Computed values

crystal; symmetry; system; method; remark; a_iso(²⁷Al) [MHz]; axial part b of the aluminum-27 hyperfine interaction (A∥ = A_iso + 2b) [MHz]
wurtzite AlN; P63mc; Y on Al's site next to Y on Al's site, charge -1, spin 1/2, about Cs symmetry, nucleus: Al with 4 N at 1.85 to 1.90 Å, 3.18 Å from the atom with the most spin, mean of 2 alike; PBEsol on HSE06 geometries; "rough, as it's sensitive to the k-mesh; the isotropic part lacks core polarization"; 28.1; 0.47
θ-alumina; C2/m; Hf_{Al}-Vac_{Al} associate, charge -1, spin 1/2, on the Al site with 4 O at a mean 1.77 Å and the Al site with 6 O at a mean 1.93 Å, about Cs symmetry, nucleus: Al with 6 O at 1.84 to 1.97 Å, part of the defect, 3.48 Å from the atom with the most spin; hybrid DFT (HSE06); the isotropic part lacks core polarization; -0.32; 0.46